At the r²SCAN+U+rVV10 level, Cu3ScO6 (space group Cmmm) shows a net spin moment of 0.00 μ_B/atom.
At the r2SCAN meta-GGA level, the (221) surface plane of Gd3GaO6 (space group Cmc21) (remark: may be polar) shows a surface energy per unit area of 1.19 J/m².
According to HSE06 hybrid DFT, AlVSi7O18 (space group P1) has a theoretical VBM–CBM gap of 4.85 eV.
At the r2SCAN meta-GGA level, KInSe2 (space group I4/mcm) shows a ΔEf of -1.11 eV atom⁻¹.